Computed values

β-Si3N4, substitutional germanium on the silicon site complexed with substitutional carbon on the silicon site, total magnetic moment 1 μB for q = +1 and 0 μB for q = 0, metastable configuration at q = 0 | DFT-r2SCAN (remark: one vibration describes it poorly; from an extrapolated curve; such barriers missed their lab check, and real ones can be far lower) | classical h⁺ capture barrier (CCD curve crossing, q_initial = 0): 0.46 eV | E_b (Marcus), hole capture, q = 0: 0.25 eV
otherwise Cl-terminated Ge(001)-(2×1), reaction SiH3Cl(g) → SiH2Cl* + H* (dissociative adsorption) at the two atoms of one dimer (bare Ge and bare Ge), A = 2.56 nm² per surface cell | r2SCAN+rVV10 (remark: this method missed its lab check on barriers) | energy barrier measured from the adsorbed state: 0.56 eV | E_TS − E(separated reactants): -0.06 eV | activation energy for the back reaction: 1.73 eV
α-quartz GeO2 (space group P3121), interstitial Ti, in the lowest form on its migration path | DFT-PBEsol (remark: not checked against measurements) | V_rel (q = +2, E_F = VBM): 18.8 Å^3 | relaxation volume at charge +2, Fermi level at the bottom of the conduction band: 28.7 Å^3
gaseous AlCl2(iPr-amd), name: dichloro(N,N'-diisopropylacetamidinato)aluminium | binary-encounter-Bethe (BEB) theory on Hartree-Fock orbitals with an ωB97M-V threshold (remark: not checked against measurements) | electron energy at the peak of the ionisation cross section: 76 eV